Simulation summary

Within HSE06 hybrid DFT, LiVSe2 [R3m] (+0.75% biaxial strain in the (0001) plane) is found to have a V/N of 16.7 Å3/atom.
SeOCl$_{2}$ [P2$_{1}$/m] (pressure: 2 GPa) was studied in HSE06+D3(BJ), where its energy at which optical absorption first reaches 10 per micrometre equals 4.344 eV, its 589 nm reflectivity equals 13.55 %, its index of refraction n for 589 nm light equals 2.165, its absorption index k at 589 nm equals 0.000, its index of refraction n for 193 nm light equals 1.465 and its absorption index k at 193 nm equals 1.271.
A free-standing 2D crystal of Ga$_{2}$InTeSe$_{2}$ (uniaxial strain of +2% in the sheet plane, transverse to the shortest primitive vector) was studied in DFT-LDA (remark: doubtful), where its ionization potential (IP) equals 5.24 eV.
Sn$_{2}$As$_{2}$Te$_{5}$ [P$\bar{3}$m1] (-1% biaxial strain parallel to (0001)) was studied in r2SCAN+rVV10, where its ε$_{⊥}$ (normal to the (0001) plane) equals 1.241 %.
Within MS0, CaK2Se2 [P-3m1] (+1.6% biaxial strain in the (10-10) plane, other dimensions held) is found to have an electron effective mass m* of 0.30 m_0.
ordered Fe$_{2}$CoSn$_{0.25}$Ge$_{0.75}$ [P$\bar{4}$3m] was studied in r2SCAN-L (remark: doubtful: it includes the strain energy of another functional's geometry), where its E$_{form}$ equals -0.08 eV/atom.
Nb$_{2}$PtS$_{6}$ [C2/m] (pressure: 2 GPa) was studied in rev-vdW-DF2, where its V/N equals 18.3 Å3/atom.
Within vdW-DF2, BaIn2O4 [R-3m] is found to have a lowest Γ-point phonon frequency excluding acoustic modes (imaginary reported as negative) of 60.84 cm⁻¹.